Calculated properties

the reaction CH3O* → HCHO* + H* on Co(0001); r²SCAN+rVV10//rev-vdW-DF2 (remark: not checked against measurements); reaction energy at infinite separation of the adsorbed species 0.46 eV
otherwise hydrogen-terminated Si(001) 2x1 surface, reaction GeH3* + H* → GeH2* + H2(g) (elimination from an adsorbed fragment; the group's H leaves with the other site's H) at the two atoms of one dimer (Ge-GeH3 and Ge-H), cell cross-section 2.36 nm² parallel to the surface; r²SCAN+rVV10 (remark: not checked against measurements; the path's product lies well above the lowest); reaction energy ΔE_r to the isolated products 2.22 eV; reaction energy to the adsorbed products, before desorption 2.16 eV; product desorption energy 0.07 eV
the reaction IrO(hfac)* → Ir(hfac)* + O* on Ir(211), hfac: hexafluoroacetylacetonate; optB88-vdW//rev-vdW-DF2 (remark: this method puts whole depositions too far uphill); reaction energy at infinite separation of the adsorbed species -0.58 eV
CH3C(CH)C(CH2)CH3* → CH3C(CH)C(CH)CH3* + H* on Ru(10-11); r²SCAN+rVV10//rev-vdW-DF2 (remark: not checked against measurements); reaction energy at infinite separation of the adsorbed species -0.65 eV
decomposition CH3CH* → CH2CH* + H* over Si-terminated IrSi(011), indexed with b < a < c; optB88-vdW//rev-vdW-DF2 (remark: not checked against measurements); reaction energy at infinite separation of the adsorbed species 0.20 eV
the reaction Ir(acac)3* + H* → Ir(acac)2* + Hacac* on Al/Ir-terminated IrAl(110), Hacac: acetylacetone (enol), acac: acetylacetonate; r²SCAN+rVV10//rev-vdW-DF2 (remark: this method puts whole depositions too far uphill); reaction energy at infinite separation of the adsorbed species -2.05 eV
the reaction HCO* → CH* + O* on Co/Si-terminated CoSi(100); rev-vdW-DF2 (remark: not checked against measurements); reaction energy at infinite separation of the adsorbed species -0.41 eV
otherwise H-covered 4H-SiC(0001), reaction SiH3* → SiH2* + H* (decomposition of an adsorbed fragment; the group's H moves to a surface Si atom that is two bonds from its site) at two neighbouring top atoms (Si-SiH3 and bare Si), 0.98 nm² cell; r²SCAN+rVV10 (remark: not checked against measurements); E_rxn -0.10 eV
TiCl3* → TiCl2* + Cl* step on the Al-terminated γ-TiAl(110) slab; RPBE//rev-vdW-DF2 (remark: this method puts whole depositions too far uphill; may include the slab's own magnetism); reaction energy at infinite separation of the adsorbed species 0.25 eV
amorphous SiCN:H with a hydrogen content of 39 at.% (simulation cell Si36N22C28H54), reaction Si-N + H2 → Si-H + H-N of one molecule with one Si-N bond, at one 1.77 Å bond picked for a low product, with the attacked Si bonded to 1 H, 1 N and 2 C, and the leaving N to 1 H and 2 Si at angles of 114° and 121° to the bond; r²SCAN on r²SCAN+rVV10 geometries (remark: the same calculation in r2SCAN+rVV10 missed its lab check on reaction energies; the glass is a bond-switching model); net reaction energy E_rxn (reference: molecule in vacuum and empty glass matrix, negative values favorable) -0.72 eV
amorphous SiO2 with 4.1 OH/nm², reaction O-H* + Ru(chd)(CO)3 → O-Ru(CO)3(chd·H)* (Ru(chd)(CO)3 = tricarbonyl(1,3-cyclohexadiene)ruthenium), cell footprint 1.45 nm²; optB88-vdW//r²SCAN+rVV10 (remark: not checked against measurements; one patch of a glass that a learned potential made; the slab has a lower form); ΔE_rxn (separated reactants → adsorbed products) -0.90 eV
reaction Sc(MeCp)2* + H* → Sc(MeCp)* + MeCpH* on Al/Sc-terminated Al3Sc(111), MeCpH: 1-methylcyclopentadiene; rev-vdW-DF2 (remark: this method puts whole depositions too far uphill); reaction energy at infinite separation of the adsorbed species 0.70 eV
clean Si(100)-p(2×2) with asymmetric dimers, etch step ClF3(g) → ClF (near the surface, with no covalent bond to it) + 2 F (each on 1 Si) (ClF3 breaking its Cl-F bond), computational cell spanning 1.18 nm² in the surface plane; r²SCAN+rVV10 (remark: not checked against measurements); reaction energy from separated reactants to product -8.16 eV
bare W(110) slab, reaction MoCl5 → MoCl4* + Cl* at a full inhibitor layer of dichlorodimethylsilane (bound by SiMe2Cl2 → SiC2H6* + 2 Cl*; 2.0 per nm²), less one molecule per cell,, cell footprint 1.48 nm²; rev-vdW-DF2//r²SCAN+rVV10 (remark: not checked against measurements; the inhibitors move aside, over an unknown barrier); ΔE_rxn (separated reactants → adsorbed products) -5.84 eV
SiI3CH2CHCH2(ads) → CH2CHCH2(ads) + SiI3(ads) on NiSi2(111) with Si termination; optB88-vdW//rev-vdW-DF2 (remark: not checked against measurements); reaction energy at infinite separation of the adsorbed species -0.71 eV
the reaction cyclo[CH2CH2CH2CH2CHCH]* → cyclo[CH2CH2CH2CHCHCH]* + H* on Si-terminated tetragonal WSi2(112); rev-vdW-DF2 (remark: not checked against measurements); reaction energy at infinite separation of the adsorbed species -0.12 eV